DFT results

## beta-Si3N4, Pt in an interstitial position (Pt(i)), μ_tot(q = +2) = 0 μB, μ_tot(q = +1) = 1 μB
DD-r2SCAN results
remark: the spin is unsure; a lower electronic state was found; such barriers missed their lab check, and real ones can be far lower
classical hole capture barrier at charge +1 from the configuration coordinate diagram: 0.02 eV
nonradiative hole capture barrier in the Marcus approximation, charge state +1 before capture: 0.01 eV

## InAl7N8 [Cm], Sb substitutional on In (SbIn), chemically ordered alloy
HSE06 results
remark: a charge may not be stable
full width at half maximum of the emission band at 300 K for hole capture at charge +1: 0.71 eV

## amorphous In-Zn-O with In:Zn = 1:2, Zn atom (neighbours O at 1.90, 1.91, 1.99 and 2.06 Å; nearest metal Zn at 2.87 Å; 4.37 Å from the defect) at an O vacancy (charge +1; the missing O was bonded to 1 In and 2 Zn; nearest metals Zn at 1.9 Å, In at 2.0 Å, Zn at 2.9 Å, Zn at 3.3 Å and Zn at 3.4 Å)
r2SCAN results
remark: not checked against measurements; a learned potential made the glass; it may ionize in a larger cell; the isotropic part lacks core polarization; this form is never the stable one in HSE06
a_iso(⁶⁷Zn): 13.2 MHz
smallest-magnitude principal value of the ⁶⁷Zn hyperfine tensor: 12.0 MHz
principal ⁶⁷Zn hyperfine coupling constant of intermediate magnitude: 12.4 MHz
⁶⁷Zn hyperfine principal value (largest in magnitude): 15.2 MHz

## amorphous HfO2 with 6.7 OH per nm², reaction Hf(NMe2)4 → HfC8H24N4(H)* (in which the surface's O-H bond parts, with what it took from the surface in brackets; Hf(NMe2)4 = tetrakis(dimethylamido)hafnium) at a full inhibitor layer of acetylacetone (enol) (bound by Hacac + OH* → C5H7O2* + H2O; 3.3 per nm²), less one molecule per cell,, 1.19 nm² cell, gas at 10 Pa
transition-state theory on optB88-vdW//r2SCAN+rVV10 results
remark: not checked against measurements; from a constrained structure, not a true saddle; one patch of a glass that a learned potential made; the product can fall back, so it assumes a further step that takes 1 s; the top may be a constrained point on the way into the layer; with estimated vibrations
common logarithm of the net per-site reaction rate in s⁻¹ at 150 °C, competition from other reactions ignored: -11.4
common logarithm of the net per-site reaction rate in s⁻¹ at 250 °C, competition from other reactions ignored: -13.2
common logarithm of the net per-site reaction rate in s⁻¹ at 350 °C, competition from other reactions ignored: -14.4

## orthorhombic Hf0.5Zr0.5O2 between TiN(111) electrodes, Hf atom (bonded to 5 O at 1.99 to 2.63 Å and 2 Ti at 2.94 to 3.65 Å; 2.8 Å into the orthorhombic Hf0.5Zr0.5O2 from the electrode's outer plane that the polarization points away from) in a stack
PBEsol ΔSCF on r2SCAN geometries results
remark: atoms' shifts narrowly missed their lab check; one small model of the interface; the stack's own moments are left out; a final state screened by an electron from the metal, up to 1 eV under the poorly screened one; the oxide's binding energies are probably too high
Fermi-referenced Hf 4f binding energy of the solid minus the vacuum-referenced value for HfF4 gas: -8.78 eV

## tetragonal (P42/nmc) ZrO2 with La on 12.5% of the cation sites and compensating vacancies on 3.12% of the O sites, clamped to the polar phase's (111) plane at -2% biaxial strain, in its own lowest orientation, one quasi-random Zr28La4O62 cell
r2SCAN+rVV10 results
remark: the tetragonal cell is distorted, and is tetragonal only on average
mean Z* of La: 4.25 e
mean Z* of Zr: 5.39 e
mean Z* of O: -2.71 e

## InGaZnO4 in the amorphous state, O atom (bonded to 1 In, 1 Ga and 1 Zn; 3.67 Å from the defect) at interstitial H (charge +1; as a hydroxyl; nearest metals Ga at 2.4 Å, Ga at 2.6 Å, In at 2.7 Å, In at 2.8 Å and In at 2.8 Å)
HSE06 on r2SCAN geometries results
remark: such values missed their lab check; a learned potential made the glass
¹⁷O NMR quadrupolar coupling parameter C_Q: 5.64 MHz

## removal of NH2 from gaseous CoCl(NH2) to leave CoCl
r2SCAN-D4//ωB97X-D3(BJ) results
remark: not checked against measurements; an electronic state is unsure
bond dissociation energy (BDE) at 0 K: 3.40 eV